{"formula": "amorphous SiO2 with 4.1 OH/nm²", "case": "reaction O-H* + Ru(cymene)(chd) → O-Ru(chd)(cymene·H)* (Ru(cymene)(chd) = (1,3-cyclohexadiene)(p-cymene)ruthenium) at a full inhibitor layer of (dimethylamino)trimethylsilane (bound by SiMe3(NMe2) + H* → SiC3H9* + C2H7N; 2.8 per nm²), surface cell area 1.45 nm²", "xc": "rev-vdW-DF2//r2SCAN+rVV10", "remark": "not checked against measurements; from a constrained structure, not a true saddle; includes a rearrangement of the surface; one patch of a glass that a learned potential made; the slab has a lower form", "ΔE_TS (vs. separated reactants) [eV]": 4.15, "activation barrier from the adsorbed state [eV]": 4.73, "shift of the transition-state energy by the inhibitor, inhibited less uninhibited surface, each at its best site [eV]": 3.89}